| formula | symmetry | case | method | remark | ΔEf [eV/atom] |
|---|---|---|---|---|---|
| In7As6Sb | #119 | - | DFT-PBE | doubtful: it includes the strain energy of another functional's geometry | -0.2 |
| ScCd3 | #194 | - | DFT-PBEsol | - | -0.3 |
| SnSi4Ge3C2 | Imm2 | - | PET-OMAD-S (machine-learned potential) | - | 0.3 |
| Au3Cd2 | #12 | - | PET-OMat-S (machine-learned potential) | - | -0.2 |
| GaH3 | Fd-3m | - | DFT-PBE | - | 0.2 |
| ordered Mg0.75Zn0.25S0.75Se0.25 | #25 | - | PET-OMat-S (machine-learned potential) | - | -1.2 |
| CdZn2S2Se | #119 | - | DFT (LDA) | doubtful: it includes the strain energy of another functional's geometry | -0.7 |
| AuGaGeTe2Se2 | #5 | - | PBE+D3(BJ) | doubtful: it includes the strain energy of another functional's geometry | -0.2 |
| PtNiGe2 | #26 | - | DFT-PBE | doubtful: it includes the strain energy of another functional's geometry | -0.4 |
| ordered In1.5Al0.5S3 | #146 | - | DFT-r2SCAN | - | -0.8 |
| SnCuO2 | #99 | two-dimensional crystal, 1L | DFT (LDA) | - | -0.9 |
| TiNbRu2 | #123 | - | DFT-PBEsol | - | -0.5 |
| Bi2InSbTe6 | #8 | two-dimensional crystal, 1L | SevenNet-l3i5 (machine-learned potential) | doubtful: it includes the strain energy of another functional's geometry | -0.2 |
| α-silver orthovanadate | - | - | DFT-PBE | doubtful: it includes the strain energy of another functional's geometry | -1.1 |
| In3PAsSb | Imm2 | - | DFT-PBE | doubtful: it includes the strain energy of another functional's geometry | -0.2 |
| SnGe2N4 | #9 | - | DFT-PBEsol | doubtful: it includes the strain energy of another functional's geometry | 0.0 |